Calculated properties

[DFT (LDA)] ZrCo4Cu [F-43m, no. 216]: density of states within about 0.4 eV of the Fermi level = 1.324 states/eV per atom, spin polarisation near the Fermi level = -49.40 %, largest spin moment on one atom = 0.950 μB
[hybrid DFT (HSE06)] BaS3 (barium trisulfide) [Aea2, no. 41]: energy of formation = -1.2 eV per atom